We ran PBEsol on orthorhombic Ni2LiAg3H4 (nickel lithium silver hydride) in Amm2 and found that its calculated band gap is 0.0 eV.
We ran PBE+D4 on orthorhombic ordered Ba2Mg0.5Zn0.5As2 in I222 and found that its calculated band gap is 0.7 eV.